Computed values

Ag<sub>3</sub>SbSe<sub>2</sub>S<sub>2</sub>(100) surface in No. 5 by r2SCAN+rVV10 → ionization energy 5.77 eV